Simulation summary

- MnRuCoSi(110) slab (space group #216), 4.0 Å slab: DFT-PBEsol density of electronic states g(E) within roughly 0.2 eV on either side of the Fermi level 1.146 states/eV per atom, DOS spin polarization near EF 31.01 %, maximum local spin moment 3.141 Bohr magnetons
- UPb2(100) slab (space group #65), 9.0 Å slab: SevenNet-0 (machine-learned potential) surface formation energy 0.27 J/m^2
- LaAu3Ge (space group P1), Al substituting for Ge, 1 in 7: BLYP density of electronic states g(E) within roughly 0.4 eV on either side of the Fermi level 0.405 states/eV per atom
- Ni5Cu(110) slab (space group #123), 3.5 Å slab: DFT-PBEsol net spin moment 0.56 μ_B/atom
- WCr2PtN (space group #123), neutral missing W atom (v_W), 40-atom supercell: PBEsol+DMFT largest long-lived d-shell local moment in the paramagnetic state 2.550 Bohr magnetons, largest unscreened (instantaneous) d-shell local moment 3.067 Bohr magnetons
- Nb6Mo5Cu(001) slab (space group #71), 20.2 Å slab: BEEF-vdW density of electronic states g(E) within roughly 0.2 eV on either side of the Fermi level 0.835 states/eV per atom
- MnNi5Sb (space group P4/mmm), Fe substituting for Mn, 1 in 4: BEEF-vdW density of electronic states g(E) within roughly 0.4 eV on either side of the Fermi level 0.811 states/eV per atom, DOS spin polarization near EF 6.32 %, net spin magnetization integrated over the cell 18.39 Bohr magnetons, maximum local spin moment 3.308 Bohr magnetons
- Ti4Co3(0001) slab (space group #176), 4.2 Å slab: DFT-PBEsol surface formation energy 2.17 J/m^2